1. In-Ga-Zn oxide (amorphous, 1:1:4 metal atomic ratio), O atom (bonded to 1 Ga and 3 Zn; 3.33 Å from the defect) at an O vacancy with one H 4.2 Å away (charge -1; as H on metal; the missing O was bonded to 4 Zn; the metals nearest to the vacant site are Zn at 1.5 Å, Zn at 1.7 Å, In at 2.1 Å, Zn at 2.7 Å and Zn at 3.3 Å): HSE06 on r2SCAN geometries (remark: such values missed their lab check; a learned potential made the glass; it may ionize in a larger cell; metals trap two of the electrons, and in HSE06 such forms are almost never as stable as charge +1) oxygen-17 quadrupolar coupling C_Q 2.97 MHz